According to r²SCAN+rVV10 on rescaled rev-vdW-DF2 geometries, O diffusion toward the surface at the Si-terminated (021) face of C49-phase TiSi₂ (axes a < c < b, the most weakly bound atom of an adsorbed layer of 4.9 O atoms/nm² (4 per cell), with the others left on the surface, from its most stable site 2.37 to 4.73 Å deep to that up to 2.37 Å deep) (remark: not checked against measurements; the real surface would probably be partly covered by its own adatoms) has an overall energy barrier without zero-point correction of 0.65 eV.

At the r²SCAN with semicore states level, a Zn atom (bonded to 4 O at 1.94 to 2.02 Å) (the lower in coupling of 2 such) in amorphous Ga-Zn oxide (Ga:Zn = 1:2) (defect-free, quenched sample 7) (remark: such values missed their lab check; a learned potential made the glass) shows a C_Q(⁶⁷Zn) of -15.3 MHz.

At the optB88-vdW//rev-vdW-DF2 level, Hf–ligand bond scission in Hf(N(CH₃)₂)3* giving Hf(N(CH₃)₂)2* + N(CH₃)₂* on the Hf/N termination of HfN(100) (remark: the same calculation in rev-vdW-DF2 missed its lab check) shows an activation energy (E_a) relative to the adsorbed reactant state of 1.04 eV.

At the harmonic transition-state theory on optB88-vdW//rev-vdW-DF2 level, the elementary step MoO₂I₂* → MoOI₂* + O* on H-covered Mo(110) with 10.7 preadsorbed H atoms per nm² (cell cross-section 1.12 nm^2) (remark: the same calculation in rev-vdW-DF2 missed its lab check on clean surfaces' barriers; it may split as it lands; may be too fast, as any rise to the separated fragments isn't counted) shows a log10 of the forward rate constant in s⁻¹ at 200 °C of 10.4, a log10 of the forward rate constant in s⁻¹ at 300 °C of 10.8 and a log10 of the forward rate constant in s⁻¹ at 400 °C of 11.1.

At the DD-r²SCAN level, a complex of substitutional hafnium on the yttrium site and substitutional nitrogen on the oxygen site (Hf(Y)–N(O)) in cubic yttrium oxide (Ia3̄) (lowest-energy structure taken separately for each charge) (remark: the supercell may bias an open shell's anisotropy; unreliable, as a carrier is only weakly bound; not checked against measurements) shows a lowest principal value of the force dipole tensor at defect charge q = -1, Fermi level at the top of the valence band (positive when it dilates the crystal) of -3.9 eV, a middle eigenvalue of the elastic dipole tensor, charge state -1, E_F at the valence band maximum (positive for lattice expansion) of -1.8 eV and a maximum eigenvalue of the elastic dipole tensor P_ij for q = -1 and E_F = E_VBM (positive = expansive) of -0.7 eV.

According to r²SCAN+rVV10, GaMe3 adsorbed on Si(111), with one OH on each top Si atom (non-dissociative adsorption, θ = 0.87 nm⁻²) (remark: not checked against measurements; an idealized termination) has an electronic adsorption energy ΔE_ads, exothermic negative of -0.77 eV.

According to r²SCAN+rVV10, the etch step (*Ge)GeH2F → *GeF + GeH2(g) (GeH2 leaving) on H-covered Ge(111) with one adatom bound to each topmost Ge (supercell cross-section 1.25 nm²) (remark: the saddle covers only part of the step) has a change Δp in the outward component of the cell's electric dipole moment from the starting surface to the activated complex of -0.16 e Å and a transition-state Hirshfeld charge of the reacting fluorine atom of -0.17 e.

According to rev-vdW-DF2, an ordered monolayer of the phosphonic acid C12H27O3P (R-PO(OH)2 → RPO3H* + H*, R = dodecyl, H* on a surface anion) on unpassivated (101̄0) face of wurtzite ZnO (remark: not checked against measurements; a small difference, which magnifies errors) has an incremental reaction energy per added molecule (2.39 → 2.98 nm⁻², negative if exothermic) of -4.1 eV.

At the HSE06 level, interstitial Ga near the interface of amorphous Al2O3 on amorphous InGa3Zn2O8 (6.8 Å into the amorphous InGa3Zn2O8 from interface 1, bonded to 4 O at charge +3, bonded to 1 In + 3 O at charge +1) (remark: one site in one model; includes a wider rearrangement of the stack; not converged with the cell's size; this method missed its lab check) shows a U_eff (q = +2) of -2.71 eV.

At the B3LYP-D4/C-PCM level, the second transition state of Sc-O bond breaking during aqueous etching of Sc₂O₃ with HCl (modeled by the Sc(OH)₂(H₂O)-OSc(OH)₂(H₂O) cluster) (3 further explicit waters, etchant at 1 mol/L, its parts already together, a path on which the metal first binds the new group; at this point: Sc-O breaks) shows a magnitude of the imaginary vibrational frequency of 76 cm^-1.

According to HSE06, a complex of substitutional aluminum on the silicon site and substitutional aluminum on the silicon site (Al(Si)–Al(Si)) in sinoite (disilicon dinitride oxide) (charge -1, spin 1/2, about C1 symmetry, nucleus: Si with 1 O at 1.62 Å and 3 N at 1.71 to 1.73 Å, 1.73 Å from the atom with the most spin) (remark: the isotropic part lacks core polarization) has a ²⁹Si Fermi contact term of 31.2 MHz and an anisotropic ²⁹Si hyperfine constant b (A∥ = a + 2b) of -0.44 MHz.

According to PBEsol ΔSCF on r²SCAN geometries, an N atom (bonded to 4 Ti at 2.05 to 2.12 Å and 1 Hf at 2.17 Å; 2.2 Å from the defect's centre; in the electrode's outer plane) at a Ti vacancy (in the electrode's outer plane) in a stack of amorphous HfO₂ sandwiched between TiN(001) electrodes (remark: atoms' shifts narrowly missed their lab check; one small model of the interface; the stack has a lower, rebuilt form) has a N 1s BE (vs. E_F, calibrated to one measured line) of 396.96 eV, an E_B(N 1s) − mean E_B(N 1s, defect-free electrode interior) of -0.40 eV, a N 1s binding energy shift due to initial-state effects, relative to the line averaged over the electrode interior before the defect is introduced of -0.50 eV and a screening term of ΔBE(N 1s) vs. avg. BE inside the electrode without the defect of 0.10 eV.

According to rev-vdW-DF2//r²SCAN+rVV10, SiH2Cl2 adsorbed on hydroxylated MgO(111), with 13.1 bridging OH per nm² (coverage 1.09 per nm², intact) (remark: not checked against measurements; at best metastable, as a reacted form is lower in r2SCAN+rVV10; a bond of the surface opens) has an electronic adsorption energy ΔE_ads, exothermic negative of -0.82 eV.

According to HSE06, a complex of substitutional aluminum on the silicon site and substitutional sulfur on the oxygen site (Al(Si)–S(O)) in α-quartz silica (charge +2, spin 1/2, about C1 symmetry, nucleus: O with 1 Si at 1.61 Å and 1 Al at 1.68 Å, 2.82 Å from the atom with the most spin) has a p contribution to the site's PAW-sphere spin magnetisation of 0.024 electrons.

At the r²SCAN level, a Ga atom (bonded to 4 O; to 5 O without the defect; 3.47 Å from the defect) at an O vacancy holding one H (charge -1; as H on metal; the missing O was bonded to 3 In and 1 Zn; nearest metals In at 2.1 Å, In at 2.1 Å, In at 2.4 Å, Zn at 2.4 Å and Zn at 3.0 Å) in InGaZnO₄ in the amorphous state (remark: not checked against measurements; a learned potential made the glass; it may ionize in a larger cell; metals trap two of the electrons, and in HSE06 such forms are almost never as stable as charge +1; without the cell's charged background, about 0.2 eV higher per unit of positive charge; with the core hole its sign may differ) shows a Ga 1s binding energy shift in the initial-state approximation, relative to the Ga mean in the pristine film of 0.25 eV and an initial-state ΔBE(Ga 1s) vs. the same atom without the defect of -0.05 eV.

According to rev-vdW-DF2//r²SCAN+rVV10, the etch step (*GeH)(*Si)2Si(OH) + H2O(g) + H2O(g) → (*GeH)(*Si)Si(OH)2 + *SiH + H2O(g) (H2O breaking the Si-Si back bond, with a second H2O as the proton's relay) on Si0.5Ge0.5(100)-(2×1), with one H on each dimer atom (at the Si that starts bonded to O at 1.66, Si at 2.35, Si at 2.36 and Ge at 2.47 Å, whose 2.36 Å bond breaks, 1.22 nm² cell) (remark: not checked against measurements; one random arrangement of the alloy) has an energy of co-adsorption of both molecules prior to reaction (exothermic negative) of -0.90 eV, a ΔE (separated reactants → separated products) of -0.39 eV, a final-state energy relative to the separated reactants (products still adsorbed) of -0.76 eV and a desorption energy of the gas-phase product of 0.37 eV.

According to r²SCAN, a Zn atom (bonded to 4 O and 1 H; to 4 O without the defect; 1.88 Å from the defect) at an O vacancy with one H 3.9 Å away (charge -1; as H on metal; the missing O was bonded to 1 In and 3 Zn; the metals nearest to the vacant site are Zn at 1.5 Å, Zn at 1.7 Å, Zn at 1.8 Å, Zn at 2.6 Å and Zn at 2.9 Å) in amorphous In-Zn-O with In:Zn = 1:3 (remark: such values missed their lab check; a learned potential made the glass; metals trap two of the electrons, and in HSE06 such forms are almost never as stable as charge +1) has a C_Q(⁶⁷Zn) of -17.8 MHz and an EFG tensor asymmetry of 0.84.

According to PBEsol ΔSCF on r²SCAN+rVV10 geometries, an Al atom (bonded to 3 N of the surface) of reacted AlMe2(OiPr) (split into Al (on N), 2 × CH3 (on Si) and C3H7O (on Si)) on clean β-Si₃N₄(0001) surface (surface coverage 0.67 nm⁻²) (remark: its lab check passed, but had no case like this; the surface is metastable, as it has a lower form; its calibration, in a metal, may not carry over; other products may be lower) has an Al 2p3/2 binding energy (referenced to the vacuum level of the adsorbate-free surface, calibrated to one measured line) of 80.21 eV.

At the r²SCAN level, an O atom (bonded to 2 Ga and 1 Zn; to 2 Ga and 2 Zn without the defect; 3.12 Å from the defect) at an O vacancy holding one H (charge -1; as H on metal; the missing O was bonded to 1 In, 1 Ga and 2 Zn; nearest metals Ga at 1.7 Å, Zn at 1.9 Å, Zn at 1.9 Å, In at 2.6 Å and Ga at 3.2 Å) in amorphous In-Ga-Zn oxide (In:Ga:Zn = 4:2:3) (remark: such values missed their lab check; a learned potential made the glass; metals trap two of the electrons, and in HSE06 such forms are almost never as stable as charge +1) shows a C_Q(¹⁷O) of 2.52 MHz and an EFG tensor asymmetry of 0.53.

According to r²SCAN, a complex of substitutional sulfur on the oxygen site and substitutional scandium on the hafnium site (S(O)–Sc(Hf)) in monoclinic hafnium oxide (lowest-energy structure taken separately for each charge) (remark: not checked against measurements) has a (+/-) transition level above the valence band of 1.56 eV, a pressure derivative of the (+1/-1) level position above the valence-band maximum of -2 meV/GPa and a pressure coefficient of E_C − ε(+1/-1) of 7 meV/GPa.

According to RPBE on rescaled r²SCAN geometries, oxygen at an interstitial site (Oᵢ) in RuTi (Pm3̄m) (p(H₂O) = p(H₂) = 1 bar, assuming no compound formation) (remark: not checked against measurements) has a log₁₀ solubility of O (O/host atomic ratio) at 100 °C of -17.9, a log₁₀ solubility of O (O/host atomic ratio) at 400 °C of -10.7 and a log₁₀ solubility of O (O/host atomic ratio) at 800 °C of -7.2.

At the RPBE level, Ge at the coincidence interface of Mo(110) with β-Si3N4(0001) (one solute atom per 1.05 nm², matched at 15:2 surface cells, rotated by 19.5°, Si3N4 strained by 3.6% and 1.5%) (remark: the same calculation in r2SCAN missed its lab check; an idealized interface, with no sites tried inside the Si3N4; the fracture surfaces are metastable; the parted face has a broken bond, near which the guest sits; includes a transfer of charge that parted faces wouldn't have) shows a change in ideal work of separation per segregant atom, Rice-Wang thermodynamic model, segregant on the Si₃N₄ fracture surface (negative if embrittling) of -0.49 eV.

According to r²SCAN+rVV10, the HF/α-Al₂O₃(11̄02) adsorption system (0.8 molecules nm⁻², initially clean surface) (1.22 nm^2 surface supercell) has a total number of ruptured back bonds in the cell of 0.

According to binary-encounter-Bethe (BEB) theory on G0W0 levels//ωB97X-D3(BJ), gaseous (CH2SiCl2)2 (name: 1,1,3,3-tetrachloro-1,3-disilacyclobutane) (remark: not checked against measurements) has a σ_ion (total, electron impact, 12 eV) of 0.283 Å², a σ_ion (total, electron impact, 15 eV) of 3.03 Å², a σ_ion (total, electron impact, 20 eV) of 9.06 Å², a σ_ion (total, electron impact, 30 eV) of 17.3 Å², a σ_ion (total, electron impact, 50 eV) of 23.5 Å² and a σ_ion (total, electron impact, 70 eV) of 24.5 Å².

According to PBEsol on r²SCAN geometries, platinum diffusion by exchange with a vacancy in AlSc (Pm3̄m) (Al-site substitutional–vacancy pair, vacancy also on the Al site) (remark: not checked against measurements) has an impurity–vacancy binding energy (positive if attractive) of 0.37 eV.

At the HSE06 level, substitutional manganese on the aluminum site (Mn(Al)) in AlGa₃P₄ (P4̄3m) (alloy with an ordered atomic arrangement) (remark: less sure for a partly filled d or f shell; a charge may not be stable; this method missed its lab check) shows a (+/0) donor level above the valence band of 0.06 eV and a (+/0) donor level below the conduction band of 2.23 eV.

According to rev-vdW-DF2, substitutional Mg at the Ni site 4.3 Å below the Al-terminated NiAl(100) surface (remark: this method missed its lab check on pure metals; the clean slab may be magnetic) has a Mg-on-Ni substitutional formation energy E_form with chemical potentials from the elemental solids (Ni ferromagnetic) of 2.13 eV.

According to rev-vdW-DF2//r²SCAN+rVV10, the etch step *PdBr + *Br → PdBr2(g) (the Pd is an adatom, and takes Br from the terrace) on Pd(111) at a terrace loading of 3.8 Br/nm² (1.05 nm^2 surface supercell) (remark: not checked against measurements; its electronic state is in doubt; the open-shell product is less sure; the saddle may be that of another motion) has an overall energy barrier, desorption included (largest energy rise from any state to any later state) of 3.65 eV.

According to rev-vdW-DF2, an ordered monolayer of the phosphonic acid C12H27O3P (R-PO(OH)2 → RPO3H* + H*, R = dodecyl, H* on a surface anion) on clean RuO₂(110) surface (remark: not checked against measurements; r2SCAN+rVV10's magnetism here may be an artefact; a small difference, which magnifies errors; at one density or more, not every molecule is bonded to the surface; at one density or more, protons moved, so the layer isn't quite the equation's product; at one density or more, without spin, though the layer may be magnetic; at one density or more, a proton has passed between the heads, so the equation gives their average form) has an incremental reaction energy per added molecule (3.40 → 5.10 nm⁻², negative if exothermic) of -2.1 eV.

At the LAK on r²SCAN+rVV10 geometries level, 2H-WS₂ (P63/mmc) substitutionally doped with tellurium to 7.7×10²⁰ cm⁻³ (2.08% of the sulfur sites) (bulk layered structure, periodically repeated neutral impurities, r2SCAN+rVV10 lattice of the pure host, spin-orbit coupling not included) (remark: not checked against measurements) shows an Ω_cell × rms electron–dopant matrix element M_kk′ for k and k′ 0.66 Å⁻¹ apart at 0.00 eV from the band edge of 20 eV Å³.

At the LAK on r²SCAN geometries level, an O atom (neighbours Ga at 1.90 Å (which has 3 O), Zn at 1.97 Å (4 O), Zn at 2.09 Å (5 O), Zn at 2.20 Å (4 O); 2.43 Å from the defect) at an O vacancy with one H 2.3 Å away (charge 0; as H on metal; the missing O was bonded to 1 Ga and 2 Zn; the metals nearest to the vacant site are Ga at 1.7 Å, Zn at 1.8 Å, Zn at 2.2 Å, Zn at 2.6 Å and Ga at 3.2 Å) in amorphous In-Ga-Zn oxide (In:Ga:Zn = 1:3:6) (remark: a learned potential made the glass; this form is never the stable one in HSE06) shows a N_s↑ − N_s↓ in the atom's PAW sphere of 0.001 electrons and a p spin population ρ_p inside the atom's PAW sphere of 0.035 electrons.

According to RPBE, interphase-boundary diffusion of In along coincidence-matched Rh(111)/Al-terminated α-Al₂O₃(0001) (domain-matched at 3:1 surface unit cells, 30° twist, Al₂O₃ carrying strains of -2.2% and -2.2%) (remark: the same calculation in r2SCAN missed its lab check; an idealized interface; the cell's two interfaces act on each other across the thin layer) has a diffusion barrier of the In_RhV_Rh pair along [1̄01] of 1.65 eV and a diffusion barrier of the In_RhV_Rh pair along [12̄1] of 1.65 eV.